{"formula": "Bi2Te3 on In2Se3-tet", "xc": "r2SCAN+rVV10", "interface binding energy [meV/Å^2]": 12.6, "interface spacing [Å]": 3.59, "interfacial dipole [eV]": 0.000273}
{"formula": "cubic CuI(100) on top of BaSnO3(100), coincidence cell 2", "xc": "r2SCAN+rVV10", "ideal work of separation (W_sep) [J/m2]": 0.752, "shortest distance across the interface [Å]": 1.90, "interfacial dipole [eV]": 0.398}
{"formula": "AgMo on amorphous ZrO2", "xc": "r²SCAN", "remark": "a learned potential made the glass; this method failed a lab check: effective work function on HfO₂", "WF_eff [eV]": 4.00}
{"formula": "ZrB2(10-11) on top of Nb5N6(0001)", "xc": "r2SCAN+rVV10", "ideal work of separation (W_sep) [J/m2]": 2.82, "shortest distance across the interface [Å]": 2.18, "contact potential difference (CPD) [eV]": 0.614}
{"formula": "CaBe2As2", "sg": "P-3m1", "case": "start: r²SCAN", "xc": "G0W0 from r2SCAN", "smallest direct quasiparticle gap from G0W0 on top of r2SCAN [eV]": 2.63, "G₀W₀/r²SCAN gap difference Eg(direct) − Eg(fundamental) [eV]": 0.91}
{"formula": "I4/mcm W5Si3(110) on P21/c HfO2(10-1)", "xc": "r2SCAN+rVV10 with HSE06 band edges", "remark": "this method failed a lab check: a barrier's change between two metals on one substrate", "Schottky barrier Φn [eV]": 1.95, "Schottky barrier Φp [eV]": 3.72}
{"formula": "ZnGa2S4(100) on top of Cu2ZnGeS4(001)", "xc": "r2SCAN+rVV10", "ideal work of separation (W_sep) [J/m2]": 0.365, "shortest distance across the interface [Å]": 2.25, "interfacial dipole [eV]": -0.637}
{"formula": "Au(111) in contact with TiO2(001) (brookite structure)", "xc": "r2SCAN+rVV10", "equilibrium interface separation deq [Å]": 2.28}